Simulation summary

Ta3Ir in Pm-3n / WC / D(E) averaged from about 0.2 eV below to about 0.2 eV above EF 0.397 states/eV per atom
HfPt2Au in P4/mmm, on the lattice of HfPt2Ni / DFT-PBEsol / D(E) averaged from about 0.2 eV below to about 0.2 eV above EF 1.068 states/eV per atom / average electron speed at the Fermi level 2.075 10⁵ m/s / free-carrier plasma energy averaged over all directions 3.412 eV / in-plane Drude plasma frequency 2.985 eV / free-carrier plasma energy in the c direction 4.135 eV / bulk resistivity × MFP, directional mean 11.32 10⁻¹⁶ Ω m²
Mg₂Ti₂Pd in I4/mmm / OFR2 / D(E) averaged from about 0.2 eV below to about 0.2 eV above EF 1.125 states/eV per atom
RuWCN in Amm2 / DFT-r2SCAN / D(E) averaged from about 0.2 eV below to about 0.2 eV above EF 0.373 states/eV per atom
CoPdCu2N in P4/mmm, -4.5% biaxial strain in the (001) plane, other dimensions held / r2SCAN+SOC (remark: doubtful) / D(E) averaged from about 0.2 eV below to about 0.2 eV above EF 0.593 states/eV per atom
Ti₂In in Cmcm, (001) biaxial strain, ε = -2.25% / MS-PBEl / D(E) averaged from about 0.2 eV below to about 0.2 eV above EF 0.817 states/eV per atom / strain energy Es 16.60 meV atom⁻¹ / mean in-plane stress σ∥ (positive = tensile) -6.533 GPa
YAuInAl₄ in P4/mmm / DFT-r2SCAN / D(E) averaged from about 0.2 eV below to about 0.2 eV above EF 0.283 states/eV per atom
CdRuPdIn in F4̄3m, in the unit cell of MgRuPdIn / MS2 / D(E) averaged from about 0.2 eV below to about 0.2 eV above EF 0.409 states/eV per atom / average electron speed at the Fermi level 5.503 10⁵ m/s
AuB in P4/nmm / DFT-r2SCAN / D(E) averaged from about 0.2 eV below to about 0.2 eV above EF 0.295 states/eV per atom / average electron speed at the Fermi level 6.628 10⁵ m/s / free-carrier plasma energy averaged over all directions 5.875 eV / in-plane Drude plasma frequency 5.332 eV / free-carrier plasma energy in the c direction 6.834 eV / bulk resistivity × MFP, directional mean 11.41 10⁻¹⁶ Ω m²
Sc2SbSe in R3m / DFT-PBEsol / D(E) averaged from about 0.2 eV below to about 0.2 eV above EF 0.643 states/eV per atom / average electron speed at the Fermi level 2.964 10⁵ m/s / G_VRH 40.71 GPa / E_VRH 103.6 GPa / single-crystal elastic constant C11 116.9 GPa / single-crystal elastic constant C12 43.24 GPa
YAsTe in P4/nmm, pressurized to 3 GPa / rev-vdW-DF2 / D(E) averaged from about 0.2 eV below to about 0.2 eV above EF 0.345 states/eV per atom
D022 NbPd₃ in I4/mmm / DFT-r2SCAN / D(E) averaged from about 0.2 eV below to about 0.2 eV above EF 0.454 states/eV per atom / average electron speed at the Fermi level 4.739 10⁵ m/s
LuTaP₂ in P6₃/mmc / HISS / D(E) averaged from about 0.2 eV below to about 0.2 eV above EF 0.039 states/eV per atom
WPd₃ in I4/mmm, uniaxially strained by +2% along [110], zero transverse strain / DFT-PBEsol / D(E) averaged from about 0.2 eV below to about 0.2 eV above EF 0.679 states/eV per atom / average electron speed at the Fermi level 3.801 10⁵ m/s / strain energy Es 7.306 meV atom⁻¹ / tension-positive uniaxial stress 7.692 GPa
Ag₂ZnCd in I4̄m2 / DFT (LDA) / D(E) averaged from about 0.2 eV below to about 0.2 eV above EF 0.241 states/eV per atom / average electron speed at the Fermi level 12.67 10⁵ m/s
TaZnSi₂ in P4/mmm / DFT-r2SCAN / D(E) averaged from about 0.2 eV below to about 0.2 eV above EF 0.591 states/eV per atom / free-carrier plasma energy averaged over all directions 7.289 eV / in-plane Drude plasma frequency 6.874 eV / free-carrier plasma energy in the c direction 8.054 eV / bulk resistivity × MFP, directional mean 7.185 10⁻¹⁶ Ω m² / (ρλ)_ab 8.011 10⁻¹⁶ Ω m²
Mo₂GeSi₃ in C2 / DFT-PBEsol / D(E) averaged from about 0.2 eV below to about 0.2 eV above EF 0.249 states/eV per atom / G_VRH 114.8 GPa / E_VRH 290.6 GPa / free-carrier plasma energy averaged over all directions 1.980 eV / bulk resistivity × MFP, directional mean 43.58 10⁻¹⁶ Ω m² / Poisson's ratio (Hill) 0.265
MgY3N in Pm-3m, +3% biaxial strain in the (001) plane / DFT-PBEsol (remark: doubtful: the average over energy may be far from the value at the Fermi level itself, and can even change the other way) / D(E) averaged from about 0.2 eV below to about 0.2 eV above EF 0.964 states/eV per atom
LaZnSi in P6₃/mmc / optB86b-vdW / D(E) averaged from about 0.2 eV below to about 0.2 eV above EF 0.750 states/eV per atom
WCrB₂ in Amm2 / OFR2 / D(E) averaged from about 0.2 eV below to about 0.2 eV above EF 0.539 states/eV per atom / average electron speed at the Fermi level 4.293 10⁵ m/s
Pd₅InGe in P4/mmm / DFT-PBEsol / D(E) averaged from about 0.2 eV below to about 0.2 eV above EF 0.322 states/eV per atom / G_VRH 59.34 GPa / E_VRH 159.5 GPa / single-crystal elastic constant C11 225.2 GPa / single-crystal elastic constant C12 146.0 GPa / single-crystal elastic constant C13 139.8 GPa
B19 VPt, +1.5% strain applied along the [001] axis / WC / D(E) averaged from about 0.2 eV below to about 0.2 eV above EF 1.011 states/eV per atom / average electron speed at the Fermi level 3.096 10⁵ m/s
Sn₃Se₄ in C2/m / DFT-r2SCAN / D(E) averaged from about 0.2 eV below to about 0.2 eV above EF 0.383 states/eV per atom
Tm₂In in P6₃/mmc / DFT-HSE06 (remark: doubtful: the cells may be in different spin or electronic states, so their differences needn't come from the stated change) / D(E) averaged from about 0.2 eV below to about 0.2 eV above EF 0.184 states/eV per atom / DOS spin polarization near EF -5.27 % / maximum spin magnetic moment on a single atom 1.980 μB